Calculated properties

Ca3Li2Zn2P4 [P-3m1] by PET-OMat-S (machine-learned potential) → wavenumber of the lowest-lying optical phonon at the Brillouin zone centre (negative if imaginary) 65.97 cm⁻¹
VPd7 [I4/mmm, #139], +1% [110] uniaxial strain by PBEsol → wavenumber of the lowest-lying optical phonon at the Brillouin zone centre (negative if imaginary) 106.1 cm⁻¹
La2PtCuZn4 [Amm2, #38] by PET-MAD-S 1.6 (machine-learned potential) → wavenumber of the lowest-lying optical phonon at the Brillouin zone centre (negative if imaginary) 55.53 cm⁻¹
Na3LuBr6 [R3] by r2SCAN → wavenumber of the lowest-lying optical phonon at the Brillouin zone centre (negative if imaginary) 49.84 cm⁻¹, ⟨ε_∞⟩ 2.904, orientationally averaged refractive index in the long-wavelength limit 1.704, refractive index difference n_e − n_o 0.004
Zr2Co2Au [Immm, #71] by EAM (force field) (remark: doubtful: it relaxed to a cell whose proportions differ from the given one's by over 8%) → wavenumber of the lowest-lying optical phonon at the Brillouin zone centre (negative if imaginary) 19.32 cm⁻¹
In2Ga2PSb3 [Cm, #8], under 3 GPa by r2SCAN → wavenumber of the lowest-lying optical phonon at the Brillouin zone centre (negative if imaginary) 36.61 cm⁻¹
NbTaAl [Imma, #74] by PBEsol → wavenumber of the lowest-lying optical phonon at the Brillouin zone centre (negative if imaginary) 49.66 cm⁻¹
Zn2Si2PAs3 [C2], +1% biaxial strain in the (001) plane by PBEsol → wavenumber of the lowest-lying optical phonon at the Brillouin zone centre (negative if imaginary) 78.89 cm⁻¹